When interstitial H in amorphous In-Ga-Sn oxide (In:Ga:Sn = 4:1:1) (mean over O sites bonded to 2 In + 2 Ga) is calculated with r2SCAN (remark: a learned potential made the glass; not checked against measurements), the relative site energy versus the average O site (q = +1) is 0.08 eV.
When interstitial H in amorphous In-Sn-Zn-O with an In:Sn:Zn atomic ratio of 3:1:2 (site-averaged, O coordination: 1 In + 2 Sn + 1 Zn) is calculated with r2SCAN (remark: a learned potential made the glass; not checked against measurements), the relative site energy versus the average O site (q = +1) is 0.43 eV.